crystal & symmetry & system & method & remark & result \\
\hline
barium yttrium oxide (Ba$_3$Y$_2$O$_6$) & I4/mmm & Fe$_\text{Y}$ center & the study of a defect (r2SCAN, along one configuration coordinate) & - & width of the defect's emission band at half its height, at 300 K 0.76 eV; defect's Huang-Rhys factor 20.0 \\
Sc$_2$SiS & R$\bar{3}$m & - & r2SCAN meta-GGA & - & formation energy -1.42 eV per atom \\
HgZn2SeS2 & Cmc21 & - & r2SCAN+rVV10 & - & volume 22.2 Å³ per atom \\
Al2GeO5 & Cmcm & - & the study of doping limits (r2SCAN, against HSE06's band edges) & - & n-type doping limit below the conduction-band bottom 2.24 eV; p-type doping limit above the valence-band top 2.23 eV \\
Sr2GaSbO6 & C2/m & (11-1) surface & band alignment (HSE06, as a correction to r2SCAN+rVV10) & from the mean of two faces 2.1 eV apart; about 1.0 eV less on a face of like energy & limiting barrier from InP by HSE06 0.40 eV \\
Ba$_3$In$_3$Al$_2$ intermetallic & Cmcm & - & r2SCAN meta-GGA & - & volume 32.9 Å³ per atom \\
CaRhSn$_2$ intermetallic & Cmcm & - & r2SCAN meta-GGA & - & calculated band gap 0.00 eV \\
barium gold tin sulfide (BaAu$_2$SnS$_4$) & C222$_1$ & (001) face & r2SCAN meta-GGA & - & surface energy 0.36 J/m² \\
VTa$_2$Se$_2$S$_4$ & C2/m & (001) face & r2SCAN+rVV10 & - & work function 5.56 eV \\
yttrium iron chromium oxide (Y$_2$FeCrO$_6$) & P2$_1$/c & (010) face & r2SCAN meta-GGA & - & surface energy 1.61 J/m² \\
ZrSn2O6 & P-31m & - & HSE06 hybrid DFT & - & complexity factor of the electrons in HSE06 1; electron mass in HSE06, in the lightest direction 0.39 mₑ; electron mass in HSE06, in the heaviest direction 0.42 mₑ; least vertical distance from the electrons' band to the next, near its edge, in HSE06 1.64 eV; assured complexity factor of the electrons in HSE06 1; assured density-of-states mass of the electrons in HSE06 0.39 mₑ \\
inverse perovskite AlSc$_3$C & - & (110) face & DFT (PBEsol) & - & work function 2.56 eV \\